First-principles data

compound & symmetry & system & theory & remark & result \\
\hline
marcasite-type iron diselenide & Pnnm, no. 58 & (010) in-plane biaxial strain of +1% & PBEsol & without LO-TO splitting & highest zone-center phonon frequency 316 cm-1 \\
TaAg$_{2}$ & Cmcm, no. 63 & - & r²SCAN & - & transverse speed of sound in a polycrystal 1.777 km/s; elastic Debye temperature 231.2 K \\
NaLiCu$_{2}$S$_{2}$ & Imm2, no. 44 & - & r²SCAN & - & formation energy -0.8 eV/atom \\
Rh5Sb3 & Cmmm & - & PBEsol & - & lowest optical phonon at the zone centre (negative if imaginary) -62.50 cm⁻¹ \\